DFT results

compound & system & method & remark & energy referenced to the wurtzite polymorph [meV per formula unit] \\
\hline
planar-constrained layered-hexagonal ZnO:S (S on 4.17% of anion sites) & σ = 0, Zn48O46S2 supercell & r2SCAN+rVV10 & not checked against measurements & 131.0 \\
zinc blende ZnS with Mg on 16.7% of the cation sites & stress-free, one quasi-random Zn40Mg8S48 cell & r2SCAN meta-GGA & not checked against measurements & -2.1 \\
zinc blende Al0.75Sc0.25N with Mg on 2.08% of the cation sites and Hf on 2.08% of the cation sites & stress-free, one quasi-random Al34Sc12HfMgN48 cell & DFT-LDA & not checked against measurements & 106.4 \\
zinc blende ZnO doped with Y on 12.5% of cation sites, charge-compensated by cation vacancies on 6.25% of cation sites & zero pressure, one Zn39Y6O48 SQS & DFT (PBEsol) & not checked against measurements & 10.0 \\
AlN with dual cation substitution by Ga (4.17%) and Y (4.17%) in the layered-hexagonal (h-BN-type) phase, layers held planar & zero pressure, one Al44Ga2Y2N48 SQS & r2SCAN meta-GGA & not checked against measurements & 244.9 \\
(Be, Ti)-codoped GaN in the rocksalt structure (12.5% and 12.5% of cation sites, respectively) & zero pressure, one Ga36Be6Ti6N48 SQS & DFT (PBEsol) & the same calculation in r2SCAN+rVV10 missed its lab check & 637.9 \\
sphalerite-structure GaN:(Be,Ge) with 25 at.% Be and 25 at.% Ge relative to all cations & zero pressure, one Ga24Be12Ge12N48 SQS & HSE06 on r2SCAN+rVV10 geometries & not checked against measurements & -0.6 \\
(Mg, Ge)-codoped GaN in the rocksalt structure (12.5% and 12.5% of cation sites, respectively) & zero pressure, one Ga36Mg6Ge6N48 SQS & r2SCAN meta-GGA & the same calculation in r2SCAN+rVV10 missed its lab check & 755.4 \\
AlN with dual cation substitution by Be (8.33%) and Ti (8.33%) in the layered-hexagonal (h-BN-type) phase, layers held planar & zero pressure, one Al40Be4Ti4N48 SQS & DFT-LDA & not checked against measurements & 122.6 \\
layered hexagonal (held flat) Al0.67Sc0.33N with Ca on 2.08% of the cation sites and Ti on 2.08% of the cation sites & stress-free, one quasi-random Al30Sc16TiCaN48 cell & r2SCAN meta-GGA & not checked against measurements & 76.7 \\
layered hexagonal (held flat) ZnS with Cd on 50% of the cation sites & stress-free, one quasi-random Zn24Cd24S48 cell & DFT-LDA & not checked against measurements & 271.1 \\
AlN with dual cation substitution by Zn (12.5%) and Ge (12.5%) in the layered-hexagonal (h-BN-type) phase, layers held planar & zero pressure, one Al36Zn6Ge6N48 SQS & DFT (PBEsol) & not checked against measurements & 263.6 \\
zinc blende Zn0.67Mg0.33O doped with Ce on 4.17% of cation sites, charge-compensated by cation vacancies on 4.17% of cation sites & zero pressure, one Zn28Mg16Ce2O48 SQS & DFT-LDA & not checked against measurements & 22.7 \\
zinc blende ZnO with Na on 4.17% of the cation sites and Y on 4.17% of the cation sites & stress-free, one quasi-random Zn44Na2Y2O48 cell & DFT-LDA & not checked against measurements & 28.8 \\
planar-constrained layered-hexagonal AlN:P (P on 2.08% of anion sites) & σ = 0, Al48PN47 supercell & r2SCAN meta-GGA & not checked against measurements & 253.2 \\
rs-Zn0.67Mg0.33O with 2.08% Ce and 2.08% charge-compensating vacancies on the cation sites & zero pressure, one Zn30Mg16CeO48 SQS & r2SCAN meta-GGA & the same calculation in r2SCAN+rVV10 missed its lab check & 42.6 \\
layered hexagonal (held flat) Al0.67Sc0.33N with Zn on 8.33% of the cation sites and Si on 8.33% of the cation sites & stress-free, one quasi-random Al24Sc16Si4Zn4N48 cell & HSE06 on r2SCAN+rVV10 geometries & not checked against measurements & 113.3 \\
layered hexagonal (held flat) Zn0.67Mg0.33O with uncompensated vacancies on 4.17% of the O sites & stress-free, one quasi-random Zn32Mg16O46 cell & HSE06 on r2SCAN+rVV10 geometries & not checked against measurements & 75.5 \\
rocksalt Al0.75Sc0.25N co-doped with 2.08% Ca on the cation sublattice and 2.08% O on the anion sublattice & zero pressure, one Al35Sc12CaN47O SQS & DFT (PBEsol) & the same calculation in r2SCAN+rVV10 missed its lab check & 83.5 \\
rocksalt (RS) AlN supercell with 18.8 substitutional Be atoms per 100 cation sites and 6.25 compensating vacancies per 100 N sites & zero pressure, one Al39Be9N45 SQS & r2SCAN meta-GGA & the same calculation in r2SCAN+rVV10 missed its lab check & 336.7 \\
zinc blende AlN with Ca on 12.5% of the cation sites and compensating vacancies on 4.17% of the N sites & stress-free, one quasi-random Al42Ca6N46 cell & DFT-LDA & not checked against measurements & 108.0 \\
planar-constrained layered hexagonal phase of Al0.75Sc0.25N with 2.08% of the cations replaced by Hf and 2.08% of the anions by C & zero pressure, one Al35Sc12HfCN47 SQS & r2SCAN meta-GGA & not checked against measurements & 114.2 \\
sphalerite-structure Al0.67Sc0.33N:(Mg,Si) with 4.17 at.% Mg and 4.17 at.% Si relative to all cations & zero pressure, one Al28Sc16Si2Mg2N48 SQS & DFT (PBEsol) & not checked against measurements & 92.2 \\
rock salt AlN with P on 8.33% of the anion sites & σ = 0, Al48P4N44 supercell & DFT-LDA & the same calculation in r2SCAN+rVV10 missed its lab check & 334.2 \\
layered hexagonal (held flat) Al0.75Sc0.25N with Zn on 8.33% of the cation sites and Ti on 8.33% of the cation sites & stress-free, one quasi-random Al28Sc12Ti4Zn4N48 cell & r2SCAN+rVV10 & not checked against measurements & 73.7 \\
rock salt Zn0.67Mg0.33O with Li on 4.17% of the cation sites and compensating vacancies on 2.08% of the O sites & stress-free, one quasi-random Zn30Mg16Li2O47 cell & DFT (PBEsol) & the same calculation in r2SCAN+rVV10 missed its lab check & 39.9 \\
zinc blende AlN with Mg on 12.5% of the cation sites and Hf on 12.5% of the cation sites & stress-free, one quasi-random Al36Mg6Hf6N48 cell & HSE06 on r2SCAN+rVV10 geometries & not checked against measurements & 40.5 \\
zinc blende ZnS with Ca on 25% of the cation sites & stress-free, one quasi-random Zn36Ca12S48 cell & r2SCAN+rVV10 & not checked against measurements & 30.7 \\
zinc blende AlN with Be on 25% of the cation sites and Ti on 25% of the cation sites & stress-free, one quasi-random Al24Be12Ti12N48 cell & r2SCAN meta-GGA & not checked against measurements & 72.5 \\
zinc blende Zn0.67Mg0.33O with Sr on 16.7% of the cation sites & stress-free, one quasi-random Zn24Mg16Sr8O48 cell & r2SCAN+rVV10 & not checked against measurements & 32.1 \\
sphalerite-structure AlN:(Mg,Zr) with 12.5 at.% Mg and 12.5 at.% Zr relative to all cations & zero pressure, one Al36Mg6Zr6N48 SQS & HSE06 on r2SCAN+rVV10 geometries & not checked against measurements & 42.1 \\
GaN with dual cation substitution by Zn (25%) and Sn (25%) in the layered-hexagonal (h-BN-type) phase, layers held planar & zero pressure, one Ga24Zn12Sn12N48 SQS & r2SCAN meta-GGA & not checked against measurements & 354.4 \\